Calculated properties

Sc3TaN4 in No. 65 by r2SCAN, harmonic => lowest optical phonon at Γ (negative if imaginary) by r2SCAN 163 cm⁻¹, highest phonon at Γ without the LO shift by r2SCAN 622 cm⁻¹, lowest phonon among the waves that double the cell (negative if imaginary) by r2SCAN 106 cm⁻¹, most imaginary phonon (negative, or 0 if there is none) by r2SCAN 0 cm⁻¹, top of the phonon spectrum by r2SCAN 624 cm⁻¹, mean phonon frequency by r2SCAN 378 cm⁻¹
RaY2NiO5 in Immm by r2SCAN => formation energy -3.01 eV per atom
delafossite CuRhO2 in R-3m by r2SCAN+U => formation energy -0.88 eV per atom
Sr2TeBr2 in No. 166 by r2SCAN+rVV10 => net magnetic moment 0.00 μB per atom